Calculated properties

Calculations on In3AlAs4 (space group P-43m) with HSE06 hybrid DFT yield a formation energy of -0.41 eV/atom.

Calculations on the In5As3Se3 (132) surface (space group Pmm2, #25) with r2SCAN+rVV10 yield a surface energy of 0.63 J/m2.

Calculations on Y3Mg2CrS8 (space group R-3m) with r2SCAN meta-GGA yield a formation energy of -1.90 eV/atom.

Calculations on Rb2Sn2S3 (space group P21/c, #14) (temperature: 600, bands: hse06, carriers: holes, doping: 19) with AMSET without the carriers' screening of phonons (r2SCAN's bands fitted to HSE06's, with spin-orbit coupling) yield a Seebeck coefficient with 10¹⁹ holes per cm³ at 600 K by AMSET of 540 μV/K, a peak power factor with holes at 600 K by AMSET of 1.0 μW/(cm K²), a peak power factor with holes at 600 K by AMSET along the best axis of 1.9 μW/(cm K²), a ratio of the best axis's peak power factor with holes at 600 K by AMSET to the worst axis's at that doping of 8.2 and a peak figure of merit with holes at 600 K for an assumed lattice of 0.06.